Simulation summary

formula & symmetry & case & functional & remark & result \\
\hline
(0001) Mg3Zr4 surface & P63/m & 5.0 Å thick & r2SCAN+rVV10 & - & γ_surf 1.36 J/m^2 \\
MgO5TiZr & Cm & neutral point defect Vac_Zr (site 2 of 2), 48-atom simulation cell, with respect to the elemental phases & r2SCAN & - & E_form 16.94 eV \\
Ba3Pd2Ge4 & C2/m & (110) surface, 4.0 Å film & HSE12s & doubtful: it includes the strain energy of another functional's geometry & γ_surf 0.64 J/m^2 \\
AgSb3Te4 & I4/mmm & - & BLYP & doubtful: it includes the strain energy of another functional's geometry & E_f 0.07 eV/atom \\